DFT results

trigonal CuZn₂O₃ (P3m1, No. 156) was studied in DFT (PBEsol), where its electronic DOS in a window of about ±0.2 eV centered on the Fermi energy equals 0.477 states/eV per atom.

Ru2NiAgAl4 (R-3m) was studied in DFT (PBE), where its mass per unit volume equals 7.174 g/cm³, its mean nearest-neighbour distance equals 2.532 Å, its a equals 4.265 Å, its cell length c equals 21.01 Å and its mean bond length between the Ni site and its 8 nearest neighbours equals 2.556 Å.

Within PET-OMAD-S+D3(BJ) (machine-learned potential), tetragonal Zn₂TeS (P4̄m2, No. 115) is found to have a ΔH_f of -0.54 eV atom⁻¹.

trigonal Al₃GaN₄ (P3m1, No. 156) (P = 3 GPa) was studied in DFT (PBE), where its atomic volume equals 10.7 Å³ per atom.

orthorhombic CoNiSi₂ (Pmn2₁, No. 31) was studied in r2SCAN+rVV10, where its electronic DOS in a window of about ±0.2 eV centered on the Fermi energy equals 0.301 states/eV per atom.

Within PET-OMat-S (machine-learned potential), tetragonal HfS₂ (P4₂/nmc, No. 137) is found to have an atomic volume of 20.6 Å³ per atom.

Within MACE-MPA-0 (machine-learned potential), trigonal Sn₃Ge₅ (P3m1, No. 156) (uniaxial [112̄0] strain of +1.5%) is found to have an energy difference ΔE with respect to the unstrained lattice of 1.097 meV atom⁻¹ and a tension-positive uniaxial stress of 0.835 GPa.

Within r2SCAN meta-GGA, InZnSiN3 (Cc) (+1.2% biaxial strain in the (001) plane) is found to have an atomic volume of 12.0 Å³ per atom.